Computed values

With PET-OMat-S (machine-learned potential), we obtain for monoclinic NbTa7N6 (C2/m) a vt (polycrystal) of 3.333 km/s and a Debye temperature ΘD from the average sound velocity of 482.6 K. Calculations on the neutral sodium vacancy (V_Na) (6-fold site) in trigonal BiNa2Cs (P-3m1) (relative to the pure elements, supercell of 32 atoms) with DFT (PBEsol) yield a formation energy E_f of 1.33 eV. With DFT-LDA, we obtain for a film, in (110) orientation, of RuTi (~9 Å thick, outermost Ti replaced by Ta) a density of states within about 0.2 eV of the Fermi energy of 0.580 states/eV per atom. With HISS+SOC, we obtain for a (11-20)-oriented rhombohedral Zn4CdS2Te3 surface (R3m) (film 8.3 angstroms in thickness) an electron affinity of 3.36 eV. Calculations on indium-site thallium (Tl_In) (site 2 of 2) in hexagonal InPd (P6/mmm) (1 in every 18 substituted) with PET-OMat-S (machine-learned potential) yield an energy of substitution of 0.69 eV. With HSE06 hybrid DFT, we obtain for Ga substituting for Ge in GeSi5 (Pmn21) (1 in 4) a computed largest Eg near the Fermi energy of 0.617 eV and a computed gap between the highest occupied and lowest unoccupied levels of 0.000 eV. With HSE06 hybrid DFT, we obtain for tetragonal BiPd6La (P4/mmm) a density of states within about 0.4 eV of the Fermi energy of 0.291 states/eV per atom. Calculations on Zn substituting for Ga in Ti4GaC2S (P-6m2) (1 in 4) with vdW-DF2 (remark: doubtful: it includes the strain energy of another functional's geometry) yield an energy of substitution of 0.40 eV.